Simulation summary

r2SCAN+rVV10 run on Sc3P2 [Pnma] finished: formation energy = -1.44 eV per atom
Boltzmann equation in r2SCAN, with Ba's mass set to 40.1 run on barium manganese arsenide (BaMn₂As₂) [P3̄m1, No. 164], temperature: 300, mass of: Ba, mass: 40.1 (remark: without scattering by spins) finished: mean lattice thermal conductivity at 300 K by the Boltzmann equation in r2SCAN, with one element's mass changed = 7.07 W/(m K), lattice thermal conductivity in its best direction at 300 K by the Boltzmann equation in r2SCAN, with one element's mass changed = 7.80 W/(m K), lattice thermal conductivity in its worst direction at 300 K by the Boltzmann equation in r2SCAN, with one element's mass changed = 5.60 W/(m K), ratio of the best direction's lattice thermal conductivity to the worst's at 300 K by the Boltzmann equation in r2SCAN, with one element's mass changed = 1.39, mean lattice thermal conductivity with one isotope of each element at 300 K by the Boltzmann equation in r2SCAN, with one element's mass changed = 7.08 W/(m K), lattice thermal conductivity along a at 300 K by the Boltzmann equation in r2SCAN, with one element's mass changed = 7.80 W/(m K)
r2SCAN+rVV10 run on K3AuSn4 [Pmmn] finished: calculated band gap = 0.53 eV
vdW-DF3-opt2 run on Al₂Mg₂Se₅ [P3̄m1, No. 164] finished: magnetic moment = 0.00 μB per atom